DFT results

Calculations on tetragonal Au$_3$Ag$_2$ (I4/mmm) with GGA-PBEsol yield a formation energy per atom of -0.1 eV atom⁻¹. With GGA-PBEsol, we obtain for hexagonal ZrPd$_2$Mg (P6$_3$/mmc) a formation energy per atom of -0.6 eV atom⁻¹.